Simulation summary

SevenNet-l3i5+D3(BJ) (machine-learned potential) run on Ba2OI2 (Ibam) finished: formation energy from the elements = -2.4 eV atom⁻¹
LDA run on CdSn3O4 (Amm2, #38), 2D form, layer number N = 1 finished: formation energy from the elements = -1.2 eV atom⁻¹
PBEsol run on Th2SiGe (Pmc21) finished: formation energy from the elements = -0.7 eV atom⁻¹
r2SCAN+rVV10 run on L12 Fe3Ga (remark: doubtful: it includes the strain energy of another functional's geometry) finished: formation energy from the elements = -0.1 eV atom⁻¹
MACE-MPA-0 (machine-learned potential) run on ordered Ge0.5Si0.5S2 (I-4, #82) finished: formation energy from the elements = -0.5 eV atom⁻¹
PET-OMat-S (machine-learned potential) run on Mo3W3CoIr (R3) finished: formation energy from the elements = 0.0 eV atom⁻¹
PET-OMat-S (machine-learned potential) run on Al2NP (P3m1, #156) finished: formation energy from the elements = -0.7 eV atom⁻¹
LDA run on Si3CGe2 (Imm2, #44) (remark: doubtful: it includes the strain energy of another functional's geometry) finished: formation energy from the elements = 0.2 eV atom⁻¹
PBE run on K5NaSb2O8 (P2) (remark: doubtful: it includes the strain energy of another functional's geometry) finished: formation energy from the elements = -1.4 eV atom⁻¹
PBEsol run on Sn2GeN4 (P21/m) finished: formation energy from the elements = 0.1 eV atom⁻¹
r2SCAN run on Ge2SnSiO8 (Pmmm) (remark: doubtful: it includes the strain energy of another functional's geometry) finished: formation energy from the elements = -2.0 eV atom⁻¹
vdW-DF-C09 run on Sn3S4Se2 (C2/m, #12) finished: formation energy from the elements = -0.5 eV atom⁻¹
PBE run on phenacite-type germanium(IV) nitride (remark: doubtful: it includes the strain energy of another functional's geometry) finished: formation energy from the elements = 0.0 eV atom⁻¹; vs measured: Ge3N4 (phase not stated): formation enthalpy -65.27 kJ/mol, or -0.09664 eV/atom (298 K)
PET-MAD-S 1.6 (machine-learned potential) run on Al4PBi2Sb (I-42m) finished: formation energy from the elements = -0.2 eV atom⁻¹
PBE run on ordered Hf0.5Zr0.5GeO4 (I-4, #82) finished: formation energy from the elements = -2.5 eV atom⁻¹
LAK run on Co2Au2In3Al3 (Pm) (remark: doubtful: it includes the strain energy of another functional's geometry) finished: formation energy from the elements = -0.1 eV atom⁻¹